| formula | case | method | remark | mean internuclear distance r of the bonds taking part in the stretch [Å] |
|---|---|---|---|---|
| otherwise H-covered Si(110) | band of the Si-H stretch of SiH bonded to Ge and two Si (one mode per cell) at the reacting site after the step SiH2Cl2(g) → SiHCl2* + H* (at two bonded surface atoms (bare Ge and bare Ge)), 1.3 nm² cell | PBEsol | the product may have lower forms | 1.506 |